r2SCAN on HSE06 geometries gives an Y-on-Ge substitution (Y_{Ge}) in rutile GeO₂ (charge 0, spin 1/2, about Cs symmetry, nucleus: Ge with 6 O at 1.87 to 1.92 Å, 3.22 Å from the atom with the most spin) a ⁷³Ge quadrupolar coupling constant of 18.0 MHz and a spin density integrated over the atom's Voronoi cell of -0.002 electrons.